Calculated properties

| Crystal | System | Functional | Remark | Result |
|---|---|---|---|---|
| monolayer MoS2 with 1.4 F per nm² adsorbed | removal of one surface atom as SF2(g), in-plane supercell area: 1.40 nm2 | HSE06//r2SCAN+rVV10 | not checked against measurements; an upper bound | removal energy (at the easiest site found, with any ligands taken from the surface) 1.32 eV |
| amorphous HfO2 surface at a coverage of 6.7 OH per nm² | F atom (bonded to 2 Hf of the surface) of reacted ClF3 (split into ClF (with no bond to the surface) and 2 × F (on Hf)), surface coverage 0.84 nm⁻² | HSE06 ΔSCF on r2SCAN+rVV10 geometries | not checked against measurements; one small patch, and a learned potential made the glass; other products may be lower | core-level F 1s binding-energy shift (relative to F bonded to Cl in gaseous ClF3, the mean over its unlike such atoms) -4.27 eV |
| H at an interstitial site in amorphous In-Ga-Zn oxide (In:Ga:Zn = 3:2:1 at. ratio) | 174-atom cell, configuration 8 | HSE06 + transition-state theory with r2SCAN prefactors | a learned potential made the glass; the activation energy is too high, to judge by measurements | activation energy of the defect's diffusivity (charge +1, 100 to 400 °C) 1.02 eV; log10 of the diffusivity's Arrhenius prefactor in cm²/s (charge +1, 100 to 400 °C) -1.9 |
| interstitial O in amorphous In-Zn-O with an In/Zn atomic ratio of 2/1 | at a site where it rests at charge 0 as a peroxide ion, with O bonded to In at 2.07 Å, In at 2.37 Å, and O bonded to Zn at 2.02 Å, In at 2.26 Å, In at 2.28 Å, Fermi level at the conduction band minimum, against ½O2 | r2SCAN | a learned potential made the glass; not checked against measurements, and a related check on crystals missed; one site in one model | formation energy (charge 0) 0.90 eV |
| amorphous SiO2 with a methylated surface, used as a model of SiOCH, having 2.8 Si-CH3 and 1.4 OH per square nanometer | AsH3 adsorbed, 1.45 nm² periodic slab model | r2SCAN+rVV10 | one patch of a glass that a learned potential made; the slab may have a lower form | shortest distance from the molecule's As to the surface's H 2.57 Å; net Bader charge of the adsorbed molecule 0.04 e |
| the aqueous equilibrium [PtCl2(H2O)2] + Cl⁻ ⇌ [PtCl3(H2O)]⁻ + H2O | - | r2SCAN-D4/SMD//B3LYP-D4 with 12 explicit outer waters | the same calculation in ωB97M-V/SMD missed its lab check; the method's mean absolute error on like measurements is 1.9 log units | log10 of the binding constant at 25 °C 3.6 |
| Mg-doped polar orthorhombic Hf0.5Zr0.5O2 (Pca2₁) with Mg on 3.12% of cation sites and charge-compensating vacancies on 1.56% of O sites | (111) film, +3% biaxial strain, Zr16Hf15MgO63 SQS cell, homogeneous polarization switching with polar and spacer layers interchanged | LDA | not checked against measurements | energy of the reversed state relative to the start, with the dopants left in place 12.0 meV per formula unit; spontaneous polarization (half the charge switched along c) 44.1 μC/cm² |
| single gas-phase pair of neutral Al and I atoms | state: lowest found, energy reference: free atoms | scalar-relativistic Hartree-Fock | not checked against measurements | interaction energy (1.2 Å apart) 59.68 eV; interaction energy (1.3 Å apart) 41.87 eV; interaction energy (1.4 Å apart) 29.01 eV; interaction energy (1.5 Å apart) 19.58 eV; interaction energy (1.6 Å apart) 12.68 eV; interaction energy (1.8 Å apart) 4.139 eV |
| bare monoclinic ZrO2(-111) | N atom (in C2H6N; bonded to 2 C, and to Zr of the surface) of the adsorbed product of the step Hf(NMe2)4 → Hf(NMe2)3* + NMe2*, coverage 0.75 per nm² | r2SCAN on r2SCAN+rVV10 geometries | the product may have lower forms | Bader charge of N (ground state) -1.29 e; Bader charge of N (with the core hole, counting its charge) -1.20 e; adsorbate's gain of Bader electrons with the core hole (which overstates the charge transfer) 0.31 |
| gaseous Co(NH2NH)(acac) | acac: acetylacetonate | PW6B95-D3(BJ)//ωB97X-D3(BJ) | a ground state's spin is unsure | energy of the doublet relative to the quartet -0.2 kJ/mol |
| substitutional Ru on one Al site 4.7 Å below the Al-terminated θ-CuAl2(001) surface | - | BEEF-vdW on rescaled rev-vdW-DF2 geometries | the same calculation in rev-vdW-DF2 missed its lab check on pure metals | substitution energy (Ru taken from solid Ru, Al returned to solid Al) -0.23 eV |
| indium(III) arsenide | Sn_As center | r2SCAN+rVV10 | the spin is unsure | unpaired electrons (charge 0) 1; unpaired electrons (charge -1) 0.0 |
| amorphous Si36N22C28H54 (SiCN:H, [H] = 39 at.%) | reaction Si-H + HF → Si-F + H2 of one molecule with one Si-H bond, for the bond that gave the lowest TS in the search | r2SCAN on r2SCAN+rVV10 geometries | barely checked against measurements; the glass is a bond-switching model; probably about 0.2 eV too low, to judge by coupled cluster on molecules | activation barrier (from the molecule's lowest state beside the bond) 0.95 eV |
| gaseous NbS | name: niobium monosulfide | ωB97X-D3(BJ) | - | zero-point energy 0.036 eV; harmonic wavenumber 588 cm-1 |
| bare non-crystalline InGaZnO4 | Si atom (bonded to N and 3 C) of intact adsorbed SiMe3(NMe2), surface coverage 0.86 nm⁻² | HSE06 ΔSCF on r2SCAN+rVV10 geometries | not checked against measurements; one small patch, and a learned potential made the glass | core-level Si 2p3/2 binding-energy shift (relative to Si bonded to N and 3 C in gaseous SiMe3(NMe2)) 0.93 eV |
| the reaction CHNH2* → CHNH* + H* on Si-terminated PtSi(011) (axes b < a < c) | - | harmonic transition-state theory on RPBE//rev-vdW-DF2 | - | log10 of the forward rate constant in s⁻¹ (200 °C) 6.4; log10 of the forward rate constant in s⁻¹ (300 °C) 7.5; log10 of the forward rate constant in s⁻¹ (400 °C) 8.3; log10 of the backward rate constant in s⁻¹ (300 °C, per site at unit coverages) 6.4 |